First-principles data

formula	method	remark	result
Y2SiO5(20-1)/Y2GeO5(20-1)	r2SCAN+rVV10 with HSE06 band edges	-	valence band offset ΔEv (positive if lower in the substrate) -0.151 eV; conduction band offset ΔEc (positive if lower in the substrate) 0.547 eV
bilayer PtTeSe	r2SCAN+rVV10	-	normal stiffness Kn 65.6 GPa/nm; in-plane interlayer spring constant per unit area (k∥) 62.5 GPa/nm; interlayer gap between outermost atomic planes 2.54 Å
amorphous SiO2/HfO2 with an oxide layer of 50% Ge and 50% Sr	r²SCAN	a learned potential made the glass	ΔVth -0.640 V; thickness increment Δt 2.58 Å; energy difference ΔE per cation relative to the parent oxide crystal -0.610 eV
monoclinic BiVO4(010) on top of GeSb2Te4(0001)	r2SCAN+rVV10	-	ideal work of separation 0.327 J/m^2; minimum interfacial distance 3.10 Å; interface dipole potential step ΔV 0.449 eV
Nb(110) contact to Nd2O3(0001)	r2SCAN+rVV10 with HSE06 band edges	this method failed a lab check: a barrier's change between two metals on one substrate; 4f levels left out	n-type barrier height 1.13 eV; p-type barrier height 4.14 eV
CdTe(110) on top of Sr2Si(100)	r2SCAN+rVV10	-	ideal work of separation 1.12 J/m^2; minimum interfacial distance 2.48 Å; interface dipole potential step ΔV 1.94 eV
Im-3 IrP3(110) on F-43m TiPtGe(110)	r2SCAN+rVV10 with HSE06 band edges	-	valence band offset ΔEv (positive if lower in the substrate) 0.854 eV; conduction band offset ΔEc (positive if lower in the substrate) 0.0445 eV
Pd(111) on a WO3(001) substrate	r2SCAN+rVV10	-	interlayer distance at the interface 1.65 Å